Simulation summary

Crystal & Space group & Case & Functional & Remark & Result & lab value \\
\hline
C in Al15Ga21N36 & - & - & HSE06 configuration-coordinate curves (equal parabolas), with PBE+U band edges corrected to HSE06 & - & E_b (hole capture) 0.352 eV & - \\
BiPO4 & I41/amd & - & HSE & - & calculated E_gap 5.89 eV & BiPO4 (phase not stated): band gap 3.85 eV \\
rhombohedral Nd3YTi4O14 & R-3m, rhombohedral & - & r²SCAN & - & modulus of rigidity 105 GPa; Young's modulus of elasticity 267 GPa & - \\
orthorhombic KBa4Au5 & Cmcm, orthorhombic & - & GGA-PBE & - & calculated E_gap 0.00 eV & - \\
LiCuBr2 & I41/amd & - & r²SCAN+rVV10 & - & formation energy from the elements -0.95 eV/atom & - \\
(0001) layered LiRhO2 surface & - & - & r²SCAN+rVV10 & - & surface energy σ 1.12 J/m2 & - \\
rhombohedral GaAlSeS2 & R-3m, rhombohedral & - & optB86b-vdW & - & density 3.74 g/cc; E_compound − E_competing phases 41 meV per atom & - \\
V_O3 (threefold site) adjacent to Sn and Sc in HfO2 with Δμ(O) = −3 eV & - & - & VASP (PBEsol, Makov-Payne) & - & optical depth of the first trapped electron 2.92 eV; binding energy 1.33 eV & - \\
Si: the Si(001) surface with 1 F, 1 Si and 1 H added, structure f6291b & - & - & our DFT code (PBEsol) & - & energy change from the start -0.15 eV & - \\
strained Al22Ga24In2N48:C with ε = +0.6% & - & - & VASP (PBEsol, Makov-Payne) & - & depth of the transition level between the +1 and −1 charge states -0.312 eV; correlation energy (U) 0.702 eV; optical ionization energy E_opt 0.726 eV & - \\
diamond (C) crystal grown at a temperature of 1700 °C with 10^20.15 boron atoms per cubic centimeter & - & - & HSE (25% exact exchange, 33% in cubic BN) defect energies in mass action & in holes, at the solubility limit & log₁₀(doping limit/cm⁻³) 18.43 & - \\
Ca3Ag2Si4 & P-62m & - & r²SCAN & - & formation energy from the elements -0.46 eV/atom & - \\
C impurity in GaN & - & - & VASP (PBE) & - & trap level above the valence band edge 0.4524 eV; E_b (hole capture) 0.0951 eV; peak temperature in the DLTS spectrum 198 K & - \\
CuW3S4 & P-1 & no spin & r²SCAN & - & density 9.01 g/cc; E_coh 5.45 eV/atom; Fermi-level density of states 0.613 per eV per atom & - \\
Ba2CuO2Cl & R-3m & - & HSE & - & calculated direct band gap 3.88 eV & - \\
crystal of InP strained to +0.5% and doped with 2×10¹³ magnesium atoms per cubic centimeter & - & - & effective-mass theory with HSE06 parameters and dopant level & the next with an even envelope & energy gap to the next level 23.4 meV & - \\